Computed values

At the r2SCAN level, ZnAg₂SiTe₄ (I-42m) shows a minimum optical phonon frequency ω_min at the Γ point (imaginary modes negative) of 36.15 cm^-1, a directionally averaged lattice thermal conductivity κL at 300 K of 1.470 W/(m K), a lattice thermal conductivity perpendicular to the c axis at 300 K of 1.623 W/(m K), a lattice thermal conductivity parallel to c (300 K) of 1.165 W/(m K) and an isotopically pure lattice thermal conductivity κ_pure at 300 K, averaged over x, y and z of 1.501 W/(m K). At the PET-OMat-S (machine-learned potential) level, Y2NiAg (Amm2) shows a minimum optical phonon frequency ω_min at the Γ point (imaginary modes negative) of 93.32 cm^-1. According to r2SCAN, MgCd₅S₆ (Cm) (-3.6% biaxial strain in the (010) plane) has a total (electronic + ionic) dielectric constant of 8. According to SCAN, Cs2H2FCl3 (Fmm2) (+2.4% uniaxial strain along [100]) has a theoretical Eg of 5.3 eV. At the PET-MAD-S 1.6 (machine-learned potential) level, YPt3P (P4mm) (-1% biaxial strain in the (001) plane) shows a minimum optical phonon frequency ω_min at the Γ point (imaginary modes negative) of 74.47 cm^-1. According to HSE06, Ir₂PtNi (Pmmm) has an average vF of 6.412 10⁵ m/s. According to MS1, Ag₂HgGeTeSSe₂ (P1) has an atomic volume of 27 Å^3/atom. In the lab, MgSiN2 (Pna21) shows a band gap of 5.6 eV (X-ray emission and absorption). At the HSE06 level, chalcopyrite magnesium silicon nitride shows a theoretical Eg of 4.8 eV. According to PET-OMat-S (machine-learned potential), Sc₃Ni₂Zn (P4/mmm) (on the lattice of Sc3Pd2Zn) (remark: without LO-TO splitting) has a highest optical phonon frequency at Γ of 233 cm^-1. According to PBEsol, Na2MnSnI6 (R3) has a minimum optical phonon frequency ω_min at the Γ point (imaginary modes negative) of 35.83 cm^-1. At the r2SCAN+SOC level, SnCSi (Imm2) shows an atomic volume of 17 Å^3/atom. According to WC, Y2S2Se (Immm) has a harmonic average of the effective mass of holes over crystal directions of 0.627 mₑ. According to r2SCAN, Mg₃ZnSe₂Te₂ (Amm2) has an atomic volume of 29 Å^3/atom. According to PBEsol, Ta₂Al₃ (C2/m) has a λe-ph of 0.413 and an electronic mean free path at T = 300 K of 6.740 nm. At the r2SCAN level, Ti₆AlSi (P-6m2) shows a theoretical Eg of 0.0 eV. According to r2SCAN, Mg₂HfO₄ (C2/m) (-1.5% biaxial strain in the (100) plane) has a strain energy of 4.822 meV/atom and a mean in-plane stress (negative in compression) of -4.055 GPa. At the MS-PBEl level, Cu₃Ir₄Ge₂ (P-3m1) shows a formation enthalpy of -0.1 eV atom⁻¹. According to r2SCAN, VCuGa₂ (P4/mmm) has a theoretical density of 7.905 g/cm3, a nearest-neighbor distance averaged over all atoms of 2.637 Å, a unit cell dimension a of 3.843 Å, a lattice parameter c of 3.612 Å and a mean distance between the vanadium site and the 12 closest atoms of 2.664 Å. At the r2SCAN level, NaSrP (R-3m) shows an atomic volume of 30 Å^3/atom. According to MACE-MPA-0 (machine-learned potential), LiBaInSb2 (I-4m2) has a second-order elastic constant C44 of 8.08 GPa, a Poisson's ratio νH in the Hill approximation of 0.327, a speed of sound (longitudinal, polycrystalline) of 2.782 km/s, a polycrystalline shear wave velocity of 1.410 km/s and a Debye temperature from elastic constants of 149.7 K. At the HSE06 level, GaAsSSe3 (P1) shows a theoretical Eg of 2.1 eV. At the PBEsol level, Ca₆S₅Se (C2/m) (at 8 GPa) (remark: without LO-TO splitting) shows a highest optical phonon frequency at Γ of 311 cm^-1. According to r2SCAN+SOC, MgAg2SiSe4 (I-42m) has an atomic volume of 25 Å^3/atom. According to GW (G0W0 from r2SCAN), Ca₄N₂ClI (P-6m2) (-1% uniaxial strain along [11-20]) has a theoretical smallest valence-to-conduction band gap at the same k-point of 3.843 eV.